Calculated properties

We ran Meep, on r²SCAN on PbSc2Te3Se in Pnma (gap: own, wavelength: 365, period: 100, width: 30, height: 150) and found that its extinction ratio of the wire grid at 365 nm is 34.9 dB and its wire grid polarizer transmission (365 nm) is 64 %.

When VRe4N3 in P-6m2 is calculated with Meep, on r²SCAN, the extinction ratio of the wire grid at 365 nm is 51.1 dB and the wire grid polarizer transmission (365 nm) is 59 %.

When O2W in P42/mnm is calculated with Meep, on r²SCAN+U, the extinction ratio of the wire grid at 365 nm is 1.1 dB and the wire grid polarizer transmission (365 nm) is 92 %.

When Ag2O9Pd3 in Immm (gap: HSE06, wavelength: 365, period: 100, width: 30, height: 150) is calculated with Meep, on r²SCAN, the extinction ratio of the wire grid at 365 nm is 33.4 dB and the wire grid polarizer transmission (365 nm) is 66 %.